Simulation summary

compound  symmetry  functional  distance to the next valence band [eV]
rhombohedral Br6CaNa2Pb  R3  r²SCAN+rVV10  0.46